formula  symmetry  system  method  substitutional energy [eV]
YPd4Au3  Pmma  Ag substituting for Au (site 2 of 3), 1 in 12  r2SCAN  0.37